With DFT (r2SCAN), we obtain for In in place of Si at the interface of SiO2 on Si(001), abrupt model (1.69×10¹⁴ per cm²) (remark: energies inside the insulator are largely the cost of charging the slab; an idealized interface; this method failed its lab check) an energy of the interstitial configuration in the interior of the SiO2 layer, measured from the primary interface site of 0.91 eV. Calculations on a film of Sc2C (0001) on rhombohedral Ga2O3 (0001) with r2SCAN+rVV10 yield a closest atomic contact across the interface of 2.46 Å and an interfacial dipole shift of 1.73 eV. With HSE06 with r2SCAN's spin-orbit shift, we obtain for PtTe2 on PtS2 a computed band gap of PtS2 of 2.621 eV and a computed band gap of PtTe2 of 0.646 eV. With r2SCAN+rVV10 with HSE06 band edges, we obtain for the Sn (110)/PtS2 (0001) interface (remark: this method failed a lab check: a barrier's change between two metals on one substrate) a φBn of 0.57 eV and a φBp of 0.63 eV. Calculations on TaC (100)/monolayer SnO with r2SCAN+rVV10 with HSE06 band edges (remark: this method failed a lab check: a barrier's change between two contacts, against spectra) yield a φBn of 1.284 eV and a φBp of 2.705 eV. With r2SCAN+rVV10, we obtain for TiN (001) deposited on C40-type NbSi2 (0001) a W_sep of 2.46 J/m^2, a min(W_sep, 2γ_metal) of 2.46 J/m^2 and an interfacial separation of 2.38 Å. With r2SCAN+rVV10 with HSE06 band edges, we obtain for Bi(0001) on Mg2SiO4(100) (olivine structure) a φBn of 4.11 eV. With r2SCAN+rVV10, we obtain for In (101) deposited on Al-ended 312 MAX-type Ti3AlC2 (0001) a W_sep of 1.56 J/m^2, a min(W_sep, 2γ_metal) of 1.03 J/m^2, an angle of contact of 0 degrees and an interfacial separation of 2.56 Å.